Computed values

Formula	Case	Theory	Remark	Result
α-cristobalite SiO2(101) with a single-silanol density of 4.9 nm⁻²	reaction O-SiHMe2* + H → O-SiMe2* + H2 (hydrogen abstraction by a radical; following O-H* + SiH2Me2 → O-SiHMe2* + H2; the grafted Si is bonded to one O of the surface), 1.63 nm² cell	HSE06-D3(BJ)//r2SCAN+rVV10 with a ωB97M-V cluster correction	not checked against measurements	E(separated products) − E(separated reactants) -0.35 eV; energy change on going from infinitely separated reactants to surface-bound products, before any desorb -0.38 eV; ΔE_des (gaseous product) 0.03 eV
reaction MoCp(CO)* → Mo(Cp)* + CO* on Mo(110)	-	RPBE//rev-vdW-DF2	this method puts whole depositions too far uphill; close to its periodic image, so may depend on the cell's size	reaction energy with each species adsorbed separately 0.38 eV